{"compound": "MgZn3S3Se", "space_group": "R3m", "method": "r2SCAN+D3(BJ)-ATM", "computed lowest direct band-gap energy E_dir [eV]": 2.255}
{"compound": "Al3BP4", "space_group": "Amm2", "method": "HSE", "computed lowest direct band-gap energy E_dir [eV]": 1.752}
{"compound": "tetragonal sodium zinc oxide Na2ZnO2", "space_group": "I4/mmm", "method": "GGA-PBEsol", "computed lowest direct band-gap energy E_dir [eV]": 1.901}
{"compound": "hexagonal gallium oxide", "space_group": "P6_3/mmc", "method": "r2SCAN0", "computed lowest direct band-gap energy E_dir [eV]": 5.098, "experimental value": "Ga2O3 (β, C2/m): smallest direct gap = 4.9 eV (ARPES)"}
{"compound": "Ga3AlSb4", "space_group": "Pm", "method": "HISS", "computed lowest direct band-gap energy E_dir [eV]": 1.074}
{"compound": "CdZn3Se2Te2", "space_group": "Cm", "system": "+1.2% biaxial strain in the (001) plane", "method": "HSE", "computed lowest direct band-gap energy E_dir [eV]": 1.450, "strain energy [meV per atom]": 1.876, "half-trace of the in-plane stress tensor (compression negative) [GPa]": 0.900}
{"compound": "monoclinic Li2CS3", "space_group": "P2_1/m", "method": "rVV10", "computed lowest direct band-gap energy E_dir [eV]": 1.479}
{"compound": "Cs3PS3", "space_group": "R3m", "system": "+1.5% uniaxial strain along [1-100]", "method": "r²SCAN", "computed lowest direct band-gap energy E_dir [eV]": 2.863}
{"compound": "rhombohedral magnesium hafnium titanium oxide Mg2HfTiO6", "space_group": "R3", "system": "-0.75% uniaxial deformation along [0001]", "method": "GGA-PBEsol", "computed lowest direct band-gap energy E_dir [eV]": 3.800}
{"compound": "hexagonal CaCdAsH", "space_group": "P6_3mc", "system": "+1% uniaxial deformation along [11-20]", "method": "HSE", "computed lowest direct band-gap energy E_dir [eV]": 1.859, "strain energy [meV per atom]": 0.514, "uniaxial stress (tension positive) [GPa]": 0.828}
{"compound": "orthorhombic cadmium zinc sulfide Cd2ZnS3", "space_group": "Imm2", "method": "HSE06@PBE", "computed lowest direct band-gap energy E_dir [eV]": 2.321}
{"compound": "orthorhombic ordered Mg0.75Cd0.25O", "space_group": "Cmmm", "system": "pressurized to 10 GPa", "method": "r²SCAN", "computed lowest direct band-gap energy E_dir [eV]": 3.649}
{"compound": "tetragonal Ga4Sn2TeS", "space_group": "I-4", "method": "HSE", "computed lowest direct band-gap energy E_dir [eV]": 0.539}
{"compound": "trigonal InAl2PAs2", "space_group": "P3m1", "method": "TASK", "computed lowest direct band-gap energy E_dir [eV]": 2.329}
{"compound": "tetragonal Zn3S2Te", "space_group": "I-4m2", "system": "-1% uniaxial deformation along [001]", "method": "LDA", "computed lowest direct band-gap energy E_dir [eV]": 1.005}
{"compound": "orthorhombic ordered InP0.25As0.75", "space_group": "Amm2", "method": "HSEsol", "computed lowest direct band-gap energy E_dir [eV]": 0.484}